Simulation summary

compound; symmetry; system; lab value; functional; remark; net moment [μB/atom]
RuNbO₄; Cmmm; -; -; PBE+U; -; 0.01
NbMoTaVS8; Pmmm; -; -; PBE; -; 0.11
Ni; Fm-3m; -; saturation moment per atom = 0.605 μB; r2SCAN; -; 0.73
MgNiO₂; R3̄m; (101̄0) face, 3.5 Å thick; -; PBEsol+U; -; 0.50
VAlSb; P3₁12; -; -; LDA; -; 0.10
CdI2-type CoO₂; -; -; -; LDA; -; 0.22
TiMnZnPb; Pmm2; -; -; PBEsol; -; 0.70
bcc Fe; Im3̄m; -; saturation moment per atom = 2.2 μB (bcc, 0 K); PBEsol; -; 2.20
L10 PdNi; -; (110) face, 11.3 Å thick; -; PBEsol; -; 0.56
Co₃Pt₂Cu₃Al₈; Pmm2; -; -; PBEsol; -; 0.07
face-centered cubic Co; -; (111) face, 16.2 Å thick; -; r2SCAN; -; 1.81
FeCoB₂; Amm2; -; -; PBE; -; 0.20
PdNi₂; P3̄m1; (112̄0) face, 6.6 Å thick; -; vdW-DF-cx; -; 0.58
Fe₃Ni₂; C2/m; (001) face, 16.5 Å thick; -; r2SCAN+rVV10; -; 1.98
Fe3NiI4Br4; -; sheet; -; PBEsol; -; 1.17
AgCrS₂; R3m; (112̄0) face, 5.2 Å thick; -; vdW-DF-cx; -; 0.75
Co3Pd; Imm2; (100) surface, 5.1 Å film; -; PBEsol; -; 1.49
CoNiAl2; P4/mmm; (110) surface, 6.1 Å film; -; LDA; -; 0.00
MnS; Fm3̄m; -; -; PBEsol; not the ground state; 2.08
SrMn₂As₂; P3̄m1; (112̄0) face, 5.9 Å thick; -; PBEsol; not the ground state; 1.09
orthorhombic CrAs; -; -; CrAs (zincblende, F-43m): saturation moment per atom = 1.5 μB (film, 300 K, epitaxial on GaAs(001), field in plane, SQUID magnetometry); r2SCAN; -; 1.29
CrNbSe₄; Pmn2₁; ultrathin sheet, 1 monolayer; -; HSE06; -; 0.48
Mn₂FeNi; P4/mmm; -; -; r2SCAN; -; 1.99
CsVF₄; P6̄2m; -; -; LDA; -; 0.33